Tl3NpI8 (space group C222, #21) by r²SCAN+U -> ρλ along the worst axis 444 ×10⁻¹⁶ Ω m², spin polarization of the current -1 %
NbPtSi (space group P-62m, #189) by DFT-r2SCAN -> ρλ along the worst axis 22.6 ×10⁻¹⁶ Ω m²
Sr6P3O2 (space group I4/mmm, #139) by r²SCAN+rVV10 -> ρλ along the worst axis 316 ×10⁻¹⁶ Ω m²
Ba2Pd5Zn12 (space group R-3m, #166) by DFT-r2SCAN -> ρλ along the worst axis 23.2 ×10⁻¹⁶ Ω m²
La6Rh2N (space group P21/c) by DFT-r2SCAN -> ρλ along the worst axis 46.1 ×10⁻¹⁶ Ω m², spin polarization of the current -4 %
Sr3IrSb3 (space group C2/m, #12) by r²SCAN+rVV10 -> ρλ along the worst axis 135 ×10⁻¹⁶ Ω m²
La5In2Ge (space group Pbam, #55) by DFT-r2SCAN -> ρλ along the worst axis 52.8 ×10⁻¹⁶ Ω m²
V4Al5 (space group I4/mmm) by DFT-r2SCAN -> ρλ along the worst axis 29.7 ×10⁻¹⁶ Ω m²
SrRhPdAs2 (space group I-4m2) by DFT-r2SCAN -> ρλ along the worst axis 16.2 ×10⁻¹⁶ Ω m²
ScMgPt2 (space group Cmmm, #65) by DFT-r2SCAN -> ρλ along the worst axis 32.0 ×10⁻¹⁶ Ω m²
Ca3Cu4Ge4 (space group Immm) by DFT-r2SCAN -> ρλ along the worst axis 20.1 ×10⁻¹⁶ Ω m²
La4YSe5 (space group I4/m, #87) by r²SCAN+rVV10 -> ρλ along the worst axis 15.3 ×10⁻¹⁶ Ω m²